* monoclinic Cd2SSe3Sn [Cm, #8], ordering with Cm symmetry, 50% of pairs unlike: hybrid DFT (HSE06) energy relative to the P1 order 60.26 meV/atom